Task: estimate the r2SCAN+rVV10 result for the reaction Ru(tmm)(CO)3 → C7H5O3Ru* + H* (by C-H scission; Ru(tmm)(CO)3 = tricarbonyl(trimethylenemethane)ruthenium) at a full inhibitor layer of trimethoxy(propyl)silane (bound by Si(nPr)(OMe)3 → SiC5H13O2* + CH2O* + ½ H2; 2.0 per nm²) on Mo(110) (clean surface) (slab cell with a surface area of 1.54 nm²) (remark: not checked against measurements).
Answer: reaction energy (from the separated reactants to the adsorbed products) -0.53 eV

Q: What does optB88-vdW//r2SCAN+rVV10 give for the reaction Cl* + Ge2H6 → H* + GeH2(GeH3)Cl on Si0.5Ge0.5(100)-(2×1), with one Cl on each dimer atom (1.22 nm² cell) (remark: not checked against measurements; one random arrangement of the alloy)?
A: The reaction energy (from the separated reactants to the adsorbed products) is -0.07 eV, the reaction energy (from the separated reactants to the separated products) is 0.23 eV and the desorption energy of the gaseous product is 0.30 eV.

Task: estimate the r2SCAN+rVV10 result for the reaction WOCl4 → WCl4* + O* on W(110) (clean surface) (slab cell with a surface area of 1.13 nm²) (remark: not checked against measurements).
Answer: reaction energy (from the separated reactants to the adsorbed products) -6.40 eV

Task: estimate the HSE06-D3(BJ)//r2SCAN+rVV10 result for the reaction SiH2Cl* → SiHCl* + H* (decomposition of an adsorbed fragment; the group's H moves to a surface Si atom that is two bonds from its site, and its Si atom bonds to a surface Si atom that is two bonds from its site) at the two atoms of one dimer (Si-SiH2Cl and Si-Cl) on otherwise clean Si(001)-2×1 with in-plane strain ε∥ = −3.0% (lateral cell area of 2.22 nm²) (remark: not checked against measurements; a state with two lone dangling bonds may have a lower, spin-polarized form).
Answer: reaction energy -0.66 eV

Task: estimate the optB88-vdW//r2SCAN+rVV10 result for the reaction O-H* + Hf(NMe2)4 → O-Hf(NMe2)3* + HNMe2 (Hf(NMe2)4 = tetrakis(dimethylamido)hafnium) on amorphous MoO3 with 4.1 OH per nm² (a model of molybdenum's native oxide) (1.46 nm² cell) (remark: not checked against measurements; one patch of a glass that a learned potential made).
Answer: reaction energy (from the separated reactants to the separated products, with the surface annealed) -2.04 eV

Q: What does r2SCAN+rVV10//rev-vdW-DF2 give for the reaction MoH2Cp2* → MoH2(Cp)* + (Cp)* on Mo/N-terminated β-Mo2N(001) (remark: this method puts whole depositions too far uphill)?
A: The reaction energy (each species adsorbed separately) is -0.38 eV.

Task: estimate the r2SCAN+rVV10 result for the etch step (*N)2(*NH)Si(NH2) + H2O(g) → (*N)(*NH)Si(NH2)(OH) + *NH (H2O breaking the Si-N back bond (to *N)) on non-crystalline Si₃N₄ with surface concentrations [NH₂] = 4.3 nm⁻² and [NH] = 4.3 nm⁻² (Si center with Si-N distances of 1.71, 1.71, 1.81 and 1.85 Å before reaction, 1.85 Å bond cleaved, 1.16 nm² simulation cell) (remark: not checked against measurements; its edge-sharing tetrahedra may be unusually reactive; one patch of a glass that a learned potential made; one site of one small amorphous model; the surface is metastable, as it has a lower form).
Answer: reaction energy (from the separated reactants to the product) -2.01 eV

Q: What does rev-vdW-DF2 give for the surface reaction SiClF(ads) → SiCl(ads) + F(ads) on C49-TiSi₂(021) with Si termination (lattice parameters a < c < b) (remark: not checked against measurements)?
A: The reaction energy (each species adsorbed separately) is -0.19 eV.

Task: estimate the optB88-vdW//rev-vdW-DF2 result for the reaction RuF* + H* → Ru* + HF* on Ru/Si-terminated CsCl-type RuSi(110) (remark: this method puts whole depositions too far uphill).
Answer: reaction energy (each species adsorbed separately) 1.01 eV

Task: estimate the rev-vdW-DF2//r2SCAN+rVV10 result for the reaction SiMe2(NMe2)2 → SiMe2(NMe2)* + NMe2* (dissociative adsorption) on TiN(100) surface without adsorbates (lateral cell area of 1.16 nm²) (remark: not checked against measurements).
Answer: reaction energy (from the separated reactants to the product) -0.90 eV and reaction energy (from the separated reactants to the product, at the best site found) -1.04 eV

Q: What does optB88-vdW//r2SCAN+rVV10 give for the reaction Ru(tmm)(CO)3 → Ru(tmm)(CO)2* + CO (Ru(tmm)(CO)3 = tricarbonyl(trimethylenemethane)ruthenium) at a full inhibitor layer of acetic acid (bound by AcOH + OH* → C2H3O2* + H2O; 3.9 per nm²) on amorphous Ta₂O₅ with 4.7 OH/nm² (slab cell with a surface area of 1.27 nm²) (remark: not checked against measurements; one patch of a glass that a learned potential made; the reference layer relaxed to a lower form; the separated products may be too high; the slab has a lower form)?
A: The reaction energy (from the separated reactants to the separated products) is 0.41 eV.

Task: estimate the RPBE//rev-vdW-DF2 result for the CH₃C(O)CHC(CH₂)O* → CH₂C(O)CHC(CH₂)O* + H* step on the Si-terminated PtSi(011) slab (axes b < a < c) (remark: not checked against measurements).
Answer: reaction energy (each species adsorbed separately) -0.14 eV

Task: estimate the RPBE//rev-vdW-DF2 result for AlH₃* + ScBr₃* -> AlH₃Br* + ScBr₂* on Al/Sc-terminated Al₃Sc (111) (remark: this method puts whole depositions too far uphill).
Answer: reaction energy (each species adsorbed separately) 0.98 eV

Task: estimate the optB88-vdW//rev-vdW-DF2 result for the reaction SiH3CH3* → CH3* + SiH3* on Co/Si-terminated CoSi(100) (remark: not checked against measurements).
Answer: reaction energy (each species adsorbed separately) 0.02 eV

Task: estimate the optB88-vdW//rev-vdW-DF2 result for the fragmentation of adsorbed CCHCHCHCC into CHCHCHC and C2 adspecies on Al-terminated Al₃Ti(110) (remark: not checked against measurements).
Answer: reaction energy (each species adsorbed separately) -0.13 eV

Task: estimate the r2SCAN+rVV10//rev-vdW-DF2 result for the reaction NH* → H* + N* on Ru(0001) (remark: not checked against measurements).
Answer: reaction energy (each species adsorbed separately) -0.25 eV

Q: What does RPBE//rev-vdW-DF2 give for the reaction Al(acac)(CH3)* → Al(acac)* + CH3* on Al/Rh-terminated RhAl(110) (acac: acetylacetonate) (remark: this method puts whole depositions too far uphill)?
A: The reaction energy (each species adsorbed separately) is -0.59 eV.

Q: What does rev-vdW-DF2 give for the reaction IrCl* → Ir* + Cl* on Ir(111) precovered with 7.8 CO per nm² (lateral cell area: 1.03 nm²) (remark: this method puts whole depositions too far uphill; the layer rearranges into a higher form than its reference, and a lower one may exist)?
A: The reaction energy (each species adsorbed separately) is 0.74 eV.

Q: What does RPBE//rev-vdW-DF2 give for the elementary step RhF₆* + Al* → RhF₅* + AlF* on Rh(111) (remark: this method puts whole depositions too far uphill)?
A: The reaction energy (each species adsorbed separately) is -3.09 eV.

Task: estimate the rev-vdW-DF2 on r2SCAN+rVV10 geometries result for the reaction La-O + NH3 → La-NH2 + H-O of one molecule with one La-O bond in LaAlO₃ (amorphous) (3-bond average, typical sites) (remark: the same calculation in r2SCAN+rVV10 missed its lab check on reaction energies; a learned potential made the glass; the search is unsure in glasses with a metal; at some sites the attacked bond doesn't fully break).
Answer: reaction energy (from the free gas and the empty glass, negative if favourable) 1.53 eV

Task: estimate the rev-vdW-DF2//r2SCAN+rVV10 result for the reaction O-H* + (O)2AlMe* → (O)3Al* + CH4 (later ligand exchange; following O-H* + AlMe3 → O-AlMe2* + CH4 and then O-H* + O-AlMe2* → (O)2AlMe* + CH4; the grafted Al is bonded to one Al, two O and one OH of the surface) on hydroxylated α-Al₂O₃(0001) with 15.3 bridging OH/nm² (lateral cell area of 1.37 nm²) (remark: not checked against measurements).
Answer: reaction energy (to the separated products) 1.69 eV and reaction energy (to the separated products, at the best site found) 1.36 eV

Q: What does optB88-vdW//rev-vdW-DF2 give for the fragmentation of adsorbed CHCN into CH and CN adspecies on Al-terminated RuAl(100) (remark: not checked against measurements)?
A: The reaction energy (each species adsorbed separately) is 1.05 eV.

Q: What does optB88-vdW//rev-vdW-DF2 give for the reaction SiClN(C(CH3)(NCH3))(CH3)* → Me-amd* + SiCl* on Si-terminated IrSi(011) (axes b < a < c) (Me-amd: N,N'-dimethylacetamidinate) (remark: not checked against measurements)?
A: The reaction energy (each species adsorbed separately) is 0.54 eV.

Task: estimate the rev-vdW-DF2 result for CH₃CCH(ads) → CH₂CCH(ads) + H(ads) on Al-terminated θ-phase CuAl₂(001) (remark: not checked against measurements).
Answer: reaction energy (each species adsorbed separately) 0.21 eV